ordered W₀.₅Mo₀.₅Ge (space group P6̄m2, hexagonal), (112̄0) surface plane, d_slab = 11.1 Å by HSE06 → calculated band gap Eg 0.00 eV